Simulation summary

At the DFT-r2SCAN level, the aluminum zirconium nitride AlZr3N2 (P63/mmc, no. 194) shows a magnetic moment per atom of 0.00 μB per atom.